Crystal	Space group	Theory	Maximum on-site magnetic moment [μ_B]	Saturation magnetisation μ_0M_s [T]	Spin polarization ratio at the Fermi energy (absolute value) [%]	Energy of the lowest non-ferromagnetic order relative to the ferromagnetic state [meV per magnetic atom]
Mn-Fe-Rh-Pb compound Mn2FeRh4Pb	Pmmn	DFT-r2SCAN	3.97	1.37	99	49